First-principles data

According to LDA, a thin film exposing the (001) face of Cr2TeO6 (thickness t ≈ 9 Å) has an E_vac − E_VBM of 6.57 eV.
At the sX-LDA level, the (11-20) surface of CaAlAsO (space group P63mc) (5.8 Å film) shows an E_vac − E_VBM of 4.95 eV.
At the HSE06 level, a neutral Se vacancy defect (Vac_Se) (site 4 of 5) in a sheet of TiSn4S5Se5 (30-atom supercell) shows an E_vac − E_VBM of 6.31 eV.
At the r2SCAN+D3(BJ) level, the (100) face of GaAlBAs3 (space group Imm2, orthorhombic) (3.8-Å-thick slab) shows an E_vac − E_VBM of 5.12 eV.
According to optPBE-vdW, a neutral Pt-on-Hf antisite (Pt_Hf) (site 1 of 2) in a sheet of Hf3PtS8 (36-atom supercell) has an E_vac − E_VBM of 6.48 eV.
According to rVV10, the (110) surface of Si (space group C2/m) (10.8 Å film, hydrogen-capped) has an E_vac − E_VBM of 5.44 eV.
At the HISS level, the (11-20) face of KPbP (space group P63mc, hexagonal) (4.1-Å-thick slab) shows an E_vac − E_VBM of 3.56 eV.
According to HSE06, the (110) face of BeCN2 (space group I-42d, tetragonal) (5.4-Å-thick slab) has an E_vac − E_VBM of 7.40 eV.
According to TM, the (100) face of InAl2N3 (space group Imm2, orthorhombic) (9.6-Å-thick slab) has an E_vac − E_VBM of 5.43 eV.
At the HSE12+SOC level, a thin film exposing the (100) face of Sr2ZnPAs (around 14 Å in thickness, indices relative to the ordered structure's axes, outermost P exchanged for N) shows an E_vac − E_VBM of 3.08 eV.
At the GGA-PBEsol level, Zr replacing Sc (Zr_Sc) in a sheet of ScSe2 (1 out of 12) shows an E_vac − E_VBM of 5.45 eV.
According to vdW-DF-C09, the (100) face of MgTl2Cl4 (space group C2/m, monoclinic) (11.6-Å-thick slab) has an E_vac − E_VBM of 6.21 eV.
At the WC level, a neutral Se vacancy defect (Vac_Se) (site 3 of 3) in a sheet of In2Ga2Se3Te (32-atom supercell) (remark: doubtful) shows an E_vac − E_VBM of 5.49 eV.
According to rVV10, a two-dimensional crystal of Mo2S3Te (space group P2/m, monoclinic) (N = 2 layers) has an E_vac − E_VBM of 4.51 eV.
At the HSE06 level, the (100) face of SrAg4 (space group I4/mmm, tetragonal) (4.3-Å-thick slab) shows an E_vac − E_VBM of 3.87 eV.
According to HSE06, the (110) face of Mg2SSe (space group I-42d, tetragonal) (12.3-Å-thick slab) has an E_vac − E_VBM of 6.88 eV.
According to LAK, a two-dimensional crystal of BiSb3Se4Te2 has an E_vac − E_VBM of 5.76 eV.
According to r²SCAN, the (010) face of Li2NbO3 (space group C2/m, monoclinic) (13.2-Å-thick slab) has an E_vac − E_VBM of 3.92 eV.
At the HSE06 level, the (10-10) face of CsNiI3 (space group P63/mmc, hexagonal) (20.5-Å-thick slab) (remark: not the ground state) shows an E_vac − E_VBM of 5.50 eV.
At the AM05 level, the (010) surface of In2MnZr2S6 (space group C2/m) (16.3 Å film) (remark: not the ground state) shows an E_vac − E_VBM of 4.73 eV.
At the MS1 level, a two-dimensional crystal of YInI6 (space group C2, monoclinic) (N = 2 layers) shows an E_vac − E_VBM of 6.72 eV.
At the HSEsol level, the (001) face of Cs2PuO2Cl4 (space group C2/m, monoclinic) (5.9-Å-thick slab) shows an E_vac − E_VBM of 7.70 eV.
At the GGA-PBEsol level, the (100) face of MgAg2GeS4 (space group I-4, tetragonal) (5.6-Å-thick slab) shows an E_vac − E_VBM of 5.67 eV.
At the r2SCAN+rVV10 level, the (001) face of MgNb2S4 (space group Pnnm, orthorhombic) (6.7-Å-thick slab) shows an E_vac − E_VBM of 4.21 eV.